First-principles data

r²SCAN+U predicts that Mg3FeSi2O8 in P2_1/c has a hole mass 3° off the a-axis of 33 mₑ.

r2SCAN meta-GGA gives SrYb2(PO4)2·2H2O in C2/m an ε″ (interband, 0.5 eV) of 1.4, an ε″ (interband, 0.75 eV) of 1.8, an ε″ (interband, 1 eV) of 1.2, an ε″ (interband, 1.25 eV) of 0.63, an ε″ (interband, 1.5 eV) of 0.80 and an ε″ (interband, 2 eV) of 1.2.